First-principles data

compound & system & method & remark & result \\
\hline
InGaZnO$_{4}$ (amorphous) & O atom (of a hydroxyl; neighbours In at 2.23 Å (which has 5 O), In at 2.28 Å (6 O), In at 2.52 Å (6 O); H at 0.974 Å; 0.97 Å from the defect) at interstitial H (charge +1; as a hydroxyl; nearest metals In at 2.4 Å, In at 2.6 Å, Ga at 2.9 Å, In at 3.0 Å and Ga at 3.1 Å), spectral broadening 1 eV, measured ZnO peak used as the energy calibration standard & LAK with a full core hole on r²SCAN geometries & such values missed their lab check; a learned potential made the glass & onset of the O K-edge absorption (where the cross-section reaches 0.25 Mb) 533.45 eV; centroid of the O K-edge absorption (over 528 to 548 eV) 539.00 eV; peak energy of the O K-edge absorption (1st of 2 peaks) 535.6 eV; peak energy of the O K-edge absorption (2nd of 2 peaks) 540.6 eV \\
amorphous In-Ga-Zn-O (In:Ga:Zn = 1:3:2) & O atom (neighbours Zn at 1.85 Å (which has 4 O), Ga at 1.85 Å (4 O), Ga at 1.88 Å (4 O)), undefected host, quenched structure no. 4, broadening width 1 eV, energies corrected to reproduce the experimental peak in ZnO & r²SCAN with half a core hole & such values missed their lab check; a learned potential made the glass & onset of the O K-edge absorption (where the cross-section reaches 0.25 Mb) 533.03 eV; centroid of the O K-edge absorption (over 528 to 548 eV) 539.36 eV; peak energy of the O K-edge absorption (1st of 2 peaks) 535.2 eV; peak energy of the O K-edge absorption (2nd of 2 peaks) 547.0 eV \\
amorphous In-Ga-O with In:Ga = 3:1 & O atom (neighbours Ga at 1.81 Å (which has 4 O), In at 2.12 Å (5 O), In at 2.16 Å (5 O); 3.39 Å from the defect) at an O vacancy (charge 0; the missing O was bonded to 4 In; nearest metals In at 1.9 Å, In at 2.1 Å, In at 2.3 Å, In at 3.0 Å and Ga at 3.2 Å), spectral broadening 1 eV, measured ZnO peak used as the energy calibration standard & r²SCAN with half a core hole & such values missed their lab check; a learned potential made the glass; it may ionize in a larger cell & onset of the O K-edge absorption (where the cross-section reaches 0.25 Mb) 531.73 eV; centroid of the O K-edge absorption (over 528 to 548 eV) 538.71 eV; peak energy of the O K-edge absorption (1st of 2 peaks) 534.4 eV; peak energy of the O K-edge absorption (2nd of 2 peaks) 546.2 eV \\
amorphous In-Ga-Zn-O (In:Ga:Zn = 1:2:1) & hydroxyl's O at interstitial H (charge +1) & r²SCAN with half a core hole & such values missed their lab check; a learned potential made the glass; some sites include a lasting rearrangement of the glass & onset of the O K-edge absorption (where the cross-section reaches 0.25 Mb, with 1 eV broadening, calibrated to ZnO's measured peak, mean over 15 sites) 533.89 eV; onset of the O K-edge absorption (where the cross-section reaches 0.25 Mb, with 1 eV broadening, calibrated to ZnO's measured peak, lowest of 15 sites) 533.15 eV; onset of the O K-edge absorption (where the cross-section reaches 0.25 Mb, with 1 eV broadening, calibrated to ZnO's measured peak, highest of 15 sites) 534.75 eV; scatter (1σ) of the onset of the O K-edge absorption (over 15 sites) 0.55 eV; centroid of the O K-edge absorption (over 528 to 548 eV, with 1 eV broadening, calibrated to ZnO's measured peak, mean over 15 sites) 540.23 eV; centroid of the O K-edge absorption (over 528 to 548 eV, with 1 eV broadening, calibrated to ZnO's measured peak, lowest of 15 sites) 539.66 eV \\